Computed values

wurtzite ZnO (P63mc), Li on Zn's site next to S on O's site, charge 0, spin 1/2, about Cs symmetry, nucleus: Zn with 3 O at 1.94 to 1.95 Å and 1 S at 2.28 Å, 2.28 Å from the atom with the most spin, mean of 2 alike
functional: hybrid DFT (HSE06)
remark: this charge is never the stable one; the isotropic part lacks core polarization
⁶⁷Zn isotropic hyperfine interaction A_iso: -13.8 MHz
b(⁶⁷Zn) (hyperfine convention A∥ = a + 2b): -1.67 MHz

SiI2N(C(CH3)(NCH(CH3)2))(CH(CH3)2) adsorbed on Ni/Si-terminated NiSi(010) (axes b < a < c)
functional: rev-vdW-DF2
remark: some starts fell apart, so it may be short-lived
net QTAIM charge on the adsorbate: -1.48 e
work function change upon adsorption at one adsorbate per 1.73 nm²: -0.66 eV
highest harmonic wavenumber of the adsorbate: 3041 cm⁻¹

bixbyite In2O3 (Ia-3), Ag on In's site, on the In site with 6 O neighbours at a mean 2.19 Å, net spin 0 μB at charge 0 and 1 μB at charge -1
functional: HISS
offset ΔQ of the potential energy curve minima for charge states 0 and -1: 2.13 amu^½ Å
max. atomic displacement, 0/-1: 0.21 Å

initially bare Rh(100), after adsorbing 7.0 Br per nm², removal of one surface atom as RhBr3(g), 1.15 nm² cell
functional: RPBE//r2SCAN+rVV10
remark: not checked against measurements; an upper bound; its electronic state is in doubt; r2SCAN+rVV10's magnetism here may be an artefact
ΔE_rem (minimum over sites found, any ligands supplied by the surface): 3.78 eV

zinc-blende GaSb (F-43m), Sb on Ga's site, net spin 1 μB at charge +1 and 0 μB at charge 0
functional: HISS + one-dimensional multiphonon theory with HSE06 coupling
remark: such values missed their lab check badly, and real capture can be far faster
direct multiphonon electron capture cross-section at room temperature, charge state +1: 6.2e-16 cm²

interstitial H near the Si3N4/Si(111) interface, 2.4 Å into the Si from interface 1, bonded to 1 Si at charge +1, bonded to 1 Si at charge -1
functional: hybrid DFT (HSE06)
remark: one site in one model
net magnetic moment (spin only) in charge state 0: 1 Bohr magnetons
d_min of the H atom (bond to Si, q = 0): 1.576 Å
IAO charge of the H atom, charge state 0: -0.10 e
highest Hirshfeld atomic spin density, on Si, q = 0: 0.33 Bohr magnetons

Al2O3 (amorphous, bare surface), surface Al atom (bonded to 5 O; 2.4 Å below the adsorbate-free surface's top heavy atom) beside reacted acetylacetone (enol) (split into C5H7O2 (on Al) and H (on O)), coverage 0.90 per nm²
functional: HSE06 ΔSCF on r2SCAN+rVV10 geometries
remark: one small patch, and a learned potential made the glass; other products may be lower
Al 2p3/2 BE shift from the substrate signal: 0.03 eV

surface-hydroxylated m-HfO2(001) having 7.6 bridging hydroxyls (OH) per nm² and then taking up 0.9 HCl/nm², 1.05 nm² cell
functional: RPBE//r2SCAN+rVV10
vacuum-level shift ΔE_vac from the unmodified surface, with the slab-interior potential as reference: 0.01 eV